Calculated properties

Calculations on a dilute solid solution of tin in PtGe₂ (Pnnm) with r2SCAN yield an E_sol(Sn) of 0.12 eV, a dissolution energy of tin at saturation of 0.31 eV, a ΔV per Sn atom of 7.5 Å³ and an E_bind(Sn–vac) of 0.28 eV.

Calculations on a dilute solid solution of tin in Hf₅CN₄ (R3̄m) with r2SCAN yield an E_sol(Sn) of 4.21 eV, a dissolution energy of tin at saturation of 4.21 eV and a ΔV per Sn atom of 2.2 Å³.

Calculations on a dilute solid solution of tin in FeSi₂ (P4/mmm) with r2SCAN yield an E_sol(Sn) of 1.74 eV, a dissolution energy of tin at saturation of 1.74 eV and a ΔV per Sn atom of 9.7 Å³.

Calculations on a dilute solid solution of tin in WTa₃ (Immm) with r2SCAN yield an E_sol(Sn) of 0.17 eV, a dissolution energy of tin at saturation of 0.79 eV and a ΔV per Sn atom of 5.0 Å³.

Calculations on a dilute solid solution of tin in Nb₅N₆ (P6₃/mcm) with r2SCAN yield an E_sol(Sn) of 2.53 eV, a dissolution energy of tin at saturation of 2.53 eV and a ΔV per Sn atom of 3.2 Å³.

With PBEsol, we obtain for a dilute solid solution of tin in TaTi₂C₃ (Pnma) an E_sol(Sn) of 4.58 eV, a dissolution energy of tin at saturation of 4.58 eV and a ΔV per Sn atom of 3.9 Å³.

With r2SCAN, we obtain for a dilute Sn solute in ZnTi4N3 (P63/mmc) an E_sol(Sn) of -1.09 eV, a dissolution energy of tin at saturation of -0.86 eV and a ΔV per Sn atom of 3.4 Å³.

With r2SCAN, we obtain for a dilute Sn solute in Cu3Al (Pmmn) an E_sol(Sn) of 0.51 eV, a dissolution energy of tin at saturation of 0.51 eV, a ΔV per Sn atom of 8.1 Å³ and an E_bind(Sn–vac) of 0.29 eV.